Computed values

[r2SCAN] MgAgAs-type LuPtSb (110) surface, 11.4 Å thin film (remark: doubtful: it includes the strain energy of another functional's geometry): specific surface energy = 1.30 J/m^2
[OFR2] ScSeS [P21], (100) surface, 14.7 Å film (remark: doubtful: it includes the strain energy of another functional's geometry): specific surface energy = 0.66 J/m^2
[PBEsol] MoPt2 (001) surface [Immm, #71], 8.3 Å thin film: specific surface energy = 2.64 J/m^2
[r2SCAN+SOC] V3W5 (110) surface [P4/mmm, #123], 8.7 Å thin film (remark: doubtful: it includes the strain energy of another functional's geometry): specific surface energy = 3.29 J/m^2
[r2SCAN] In3Ga2P2As3 [Cm], (010) surface, 4.1 Å film: specific surface energy = 0.52 J/m^2
[HSE06] RuRh4Pt4 (100) surface [I4/mmm, #139], 16.3 Å thin film (remark: doubtful: it includes the strain energy of another functional's geometry): specific surface energy = 2.29 J/m^2
[MACE-MPA-0 (machine-learned potential)] Sr4RhAg2 (110) surface [C2/m, #12], 8.8 Å thin film: specific surface energy = 0.48 J/m^2
[PBEsol] Y2Ni2Ga [Immm], (100) surface, 6.2 Å film: specific surface energy = 1.51 J/m^2
[OFR2] RuIr2Si2 [P-3m1], (10-11) surface, 11.4 Å film (remark: doubtful: it includes the strain energy of another functional's geometry): specific surface energy = 2.17 J/m^2
[r2SCAN] V3Fe2 (110) surface [P4/mmm, #123], 4.1 Å thin film (remark: doubtful: it includes the strain energy of another functional's geometry): specific surface energy = 2.61 J/m^2
[PBEsol+D3(BJ)] LiF2H (10-10) surface [R-3m, #166], 4.3 Å thin film: specific surface energy = 0.79 J/m^2
[AM05] CuGaAl [P4/nmm], (101) surface, 9.9 Å film (remark: doubtful: it includes the strain energy of another functional's geometry): specific surface energy = 1.36 J/m^2
[PBEsol] FeIr2Rh [I4/mmm], (100) surface, 3.8 Å film: specific surface energy = 3.06 J/m^2
[WC] RbMgBi [P4/nmm], (100) surface, 12.4 Å film (remark: doubtful: it includes the strain energy of another functional's geometry): specific surface energy = 0.40 J/m^2
[HSE06] RbLi2AcBi2 (11-20) surface [P-3m1, #164], 9.8 Å thin film: specific surface energy = 0.50 J/m^2
[HSE06] HfMoN (110) surface [P4/nmm, #129], 9.0 Å thin film (remark: doubtful: it includes the strain energy of another functional's geometry): specific surface energy = 2.17 J/m^2